Simulation summary

* orthorhombic PuSi(001) slab (Pnma), film 5.6 angstroms in thickness: PBEsol+SOC near-Fermi-level density of states (DOS, window half-width ≈ 0.2 eV) 3.179 states/eV per atom, maximum spin magnetic moment on a single atom 5.113 μ_B, maximum on-site orbital magnetic moment (absolute value) 2.514 μ_B
* tetragonal V5Al4(110) slab (I4/mmm), film 12.2 angstroms in thickness: r2SCAN+D3(BJ) near-Fermi-level density of states (DOS, window half-width ≈ 0.2 eV) 0.652 states/eV per atom
* trigonal Mg2In7 (P-31m): r2SCAN (remark: doubtful) near-Fermi-level density of states (DOS, window half-width ≈ 0.2 eV) 0.320 states/eV per atom
* Zr4Al (I4/m): HSE06 near-Fermi-level density of states (DOS, window half-width ≈ 0.2 eV) 0.992 states/eV per atom
* monoclinic V5Pd (C2/m): r2SCAN+D3(BJ) near-Fermi-level density of states (DOS, window half-width ≈ 0.2 eV) 0.849 states/eV per atom
* tetragonal Ti2CrZn(110) slab (P4/mmm), film 4.3 angstroms in thickness: TM near-Fermi-level density of states (DOS, window half-width ≈ 0.2 eV) 1.103 states/eV per atom
* tetragonal Ti5InBi2(100) slab (I4/mcm), film 10.6 angstroms in thickness: r2SCAN near-Fermi-level density of states (DOS, window half-width ≈ 0.2 eV) 1.043 states/eV per atom
* CoNi5 (P4/mmm): r2SCAN near-Fermi-level density of states (DOS, window half-width ≈ 0.2 eV) 1.071 states/eV per atom, near-EF spin polarization -72.60 %, maximum spin magnetic moment on a single atom 1.974 μ_B
* rhombohedral YHfN2 (R-3m): r2SCAN near-Fermi-level density of states (DOS, window half-width ≈ 0.2 eV) 0.213 states/eV per atom, Fermi velocity averaged over the Fermi surface 9.127 10⁵ m/s
* trigonal SrCaAu2Sn2(11-20) slab (P-3m1), film 9.6 angstroms in thickness: PBEsol near-Fermi-level density of states (DOS, window half-width ≈ 0.2 eV) 0.448 states/eV per atom
* MoCo8 (I4/mmm), (110) surface, 15.8 Å film: r2SCAN near-Fermi-level density of states (DOS, window half-width ≈ 0.2 eV) 0.925 states/eV per atom, near-EF spin polarization -22.51 %, maximum spin magnetic moment on a single atom 1.886 μ_B
* MnP-type PtSi(110) slab, film 4.5 angstroms in thickness: GAM (remark: doubtful) near-Fermi-level density of states (DOS, window half-width ≈ 0.2 eV) 0.450 states/eV per atom